Simulation summary

| Compound | Space group | Functional | Remark | Formation energy per atom [eV per atom] |
|---|---|---|---|---|
| ordered ZnS0.2Te0.8 | Imm2, orthorhombic | PBEsol+D3 | doubtful: it includes the strain energy of another functional's geometry | -0.28 |
| Zr5CN4 | P-6m2 | MACE-MPA-0 (machine-learned potential) | - | -1.15 |
| NaSi | P3m1, trigonal | r²SCAN+D3(BJ) | - | 0.00 |
| ZnAlSbS | R3m, rhombohedral | mBEEF | - | -0.52 |
| MgYScHfO6 | R3, rhombohedral | PBEsol | - | -3.39 |
| GeSSe | Pmn21 | r²SCAN+D3(BJ) | - | -0.26 |
| TiVMoSnS8 | P2/m | rVV10 | - | -0.83 |
| InScB2P4 | I-42m | HSE06 | doubtful: it includes the strain energy of another functional's geometry | -0.25 |